Calculated properties

Q: What does r2SCAN meta-GGA give for Ga4InPt3La2 (P-4m2, no. 115)?
A: The imaginary part of the dielectric constant due to interband transitions at 3 eV is 9.4 and the imaginary part of the dielectric constant due to interband transitions at 5 eV is 8.2.